{"formula": "Al3NiPt2", "sg": "R3m", "case": "ε_biax = -0.5% in the (11-20) plane", "xc": "hybrid DFT (HSE06)", "computed band gap Eg [eV]": 0.0}